First-principles data

We ran HSE06 on a (101) film of TaRu5Si4 (about 9 Å thick (on the ordered crystal's own axes), with Co for the outermost Ru) and found that its calculated electronic band gap is 0.00 eV.
We ran r2SCAN on the point defect Ta_Ca (site 2 of 2) in Pd3CaSi2 in Imm2, No. 44 (1 in 6) and found that its substitutional energy is 3.61 eV.
We ran PBE0 on Bi substituting for Hg in stannite Cu2HgSiTe4 in I-42m (1 in 5) (remark: doubtful) and found that its calculated maximum bandgap in the neighbourhood of the Fermi energy is 1.247 eV.
When a (110)-oriented IrV3 surface in Fm-3m, No. 225 (10.5 Å film) is calculated with r2SCAN, the mean distance to the closest neighbouring atom is 2.538 Å, the separation of the film's two opposite outermost atomic planes is 8.380 Å and the min. internuclear distance is 2.491 Å.
We ran MS-PBEl on Cd substituting for In in In2GaAs2Sb in I-4m2 (1 in 10) (remark: doubtful: it includes the strain energy of another functional's geometry) and found that its substitutional energy is 0.52 eV.
When ordered GaP0.25As0.5Sb0.25 in Amm2, No. 38 is calculated with PBEsol0, the calculated maximum bandgap in the neighbourhood of the Fermi energy is 1.071 eV and the calculated energy gap between occupied and unoccupied states is 1.071 eV.
When a (100)-oriented AgAu3 surface in I4/mmm, No. 139 (8.1 Å film) is calculated with mBEEF, the electron work function is 4.92 eV.
We ran r²SCAN+rVV10 on a (110)-oriented PbRa2TeO6 surface in Fm-3m, No. 225 (6.2 Å film) and found that its ionization energy is 5.31 eV.